When beta-tin ((001) in-plane biaxial strain of -1%) is calculated with PW91 (remark: without LO-TO splitting), the highest phonon wavenumber at q = 0 (without LO–TO splitting) is 129 cm⁻¹. In the lab, Sn (β-Sn, I41/amd) shows a highest zone-centre phonon of 126.6 cm⁻¹ (Γ5 mode, zero-pressure value of fit to pressure data, Raman spectroscopy).
We ran PBEsol on Ba2PCl (R-3m) (+0.8% uniaxial strain along [11-20]) (remark: without LO-TO splitting) and found that its highest phonon wavenumber at q = 0 (without LO–TO splitting) is 220 cm⁻¹.